O on N's site next to interstitial H in wurtzite AlN (space group P63mc) (charge +1, spin 1/2, about Cs symmetry, nucleus: H with 3 Al at 1.96 to 2.02 Å and 3 N at 2.08 to 2.14 Å, part of the defect and with the most spin) was studied in HSE06 hybrid DFT (remark: this charge is never the stable one), where its isotropic ¹H HFCC a<sub>iso</sub> equals 1110 MHz, its ¹H anisotropic hyperfine constant b (A∥ = a + 2b) equals 2.60 MHz, its spin density integrated over the atom's Voronoi cell equals 0.528 electrons, its l = 0 projected spin population in the atom's PAW sphere equals 0.291 electrons and its l = 1 component of the spin population in the atom's PAW sphere equals 0.002 electrons.
Within r²SCAN+rVV10//PBE0-D3(BJ), the gas-phase reaction Al(N(CH3)2)2(CH3) → Al(N(CH3)2)2 + CH3 (remark: not checked against measurements) is found to have a molar reaction enthalpy at 298 K of 324.7 kJ/mol.
An H atom (neighbours Ga at 1.63 Å (which has 3 O), In at 2.15 Å (4 O); nearest O at 2.79 and 2.80 Å) at an O vacancy holding one H (charge +1; as H on metal; the missing O was bonded to 2 In and 1 Ga; nearest metals Ga at 1.8 Å, In at 2.3 Å, In at 2.7 Å, Zn at 3.2 Å and In at 3.5 Å) in amorphous InGaZnO4 of low density (4.75 g/cm³) was studied in LAK on r²SCAN geometries (remark: such values missed their lab check, which had only other elements; a learned potential made the glass), where its ²H quadrupolar coupling constant (C_Q) equals 0.068 MHz and its η (EFG) equals 0.25.
Within ωB97M-V/C-PCM//B3LYP-D4, the aqueous cleavage of the Si-Si bond of Si(OH)-Si at a corner of a ten-atom cage cut from silicon and capped with H, as on a (111) face (a cluster model of silicon) by HF2⁻ (3 further explicit waters, etchant at 1 mol/L, associative path) (remark: this method missed its lab check; no saddle was found, so a constrained structure stands in for it) is found to have a ΔG‡ measured from the separated reactants at 25 °C (TS2: Si–Si scission and H transfer) of 65.5 kJ/mol.
the gas-phase dissociative ionization e⁻ + Ga(GeH3)Cl2 → Ga(GeH3)Cl⁺ (rearranged) + Cl + 2 e⁻ was studied in r²SCAN-D4//ωB97X-D3(BJ) (remark: not checked against measurements), where its thermodynamic threshold energy at 0 K equals 10.84 eV.
Within r²SCAN ΔSCF on r²SCAN+rVV10 geometries, an N atom (in C8H26N4Zr; bonded to H, 2 C and Zr; donating an H bond to O; one of 2 alike) of reacted Zr(NMe2)4 (turned into C8H26N4Zr (with H2 from the slab, on O)) on amorphous SiO2 with 4.1 OH per nm² (coverage 0.69 per nm²) (remark: its lab check passed, but had no case like this; one small patch, and a learned potential made the glass; the surface is metastable, as it has a lower form; other products may be lower) is found to have a BE(N 1s) relative to E<sub>vac</sub> of the surface prior to adsorption (single-line experimental calibration) of 405.37 eV.
polar orthorhombic (Pca21) HfO2 with Si on 6.25% of the cation sites and uncompensated vacancies on 3.12% of the O sites (stress-free, one quasi-random Hf30Si2O62 cell) was studied in DFT-LDA (remark: not checked against measurements), where its direction-averaged clamped-strain static permittivity equals 22.0, its tr(ε<sub>∞</sub>)/3 equals 5.65, its long-axis (a) static dielectric constant, strain-clamped equals 19.2, its static dielectric constant along b at fixed strain equals 23.6 and its ε<sub>cc</sub>(0) at fixed strain, c being the polar axis equals 23.1.
The reaction Si-O + HCl → Si-Cl + H-O of one molecule with one Si-O bond in organosilicate glass (SiCOH) with CH3/Si = 1 (Si<sub>22</sub>C<sub>22</sub>O<sub>33</sub>H<sub>66</sub> model) (at one 1.64 Å bond picked for a low transition state, with the attacked Si bonded to O at 1.61, O at 1.64, O at 1.64 and C at 1.84 Å, and the leaving O to 2 Si at an angle of 127° to the bond) was studied in rev-vdW-DF2 on r²SCAN+rVV10 geometries (remark: not checked against measurements; the glass is a bond-switching model), where its relative energy ΔE of the reactant complex (free gas + empty glass = 0) equals -0.49 eV.
the gas-phase dissociative electron attachment e⁻ + SiMe3Br → SiMe3 + Br⁻ was studied in ωB97M-V//ωB97X-D3(BJ) (remark: not checked against measurements), where its thermodynamic threshold energy at 0 K equals 1.12 eV.
Within BEEF-vdW on rescaled rev-vdW-DF2 geometries, a single As_Al defect in the first atomic layer of CoAl(110) (Al/Co termination) (remark: the same calculation in rev-vdW-DF2 missed its lab check on pure metals) is found to have a substitutional impurity formation energy (μ_As set by gaseous AsH<sub>3</sub> minus 3/2 H<sub>2</sub>, μ_Al by bulk solid Al) of -0.92 eV and a ΔE<sub>seg</sub> (this site minus the equivalent site at 4.1 Å depth) of -1.66 eV.
Within optB88-vdW//rev-vdW-DF2, the elementary step *Al(N(CH<sub>3</sub>)<sub>2</sub>) → *Al + *N(CH<sub>3</sub>)<sub>2</sub> on the Al termination of RuAl(100) (remark: the same calculation in rev-vdW-DF2 missed its lab check) is found to have a barrier height from the adsorbed reactant to the transition state of 0.83 eV.
the electron-induced dipolar dissociation of gaseous TaH<sub>2</sub>F into F⁻ and TaH<sub>2</sub>⁺ was studied in PBE0-D3(BJ)//ωB97X-D3(BJ) (remark: not checked against measurements), where its thermodynamic threshold energy at 0 K equals 10.97 eV.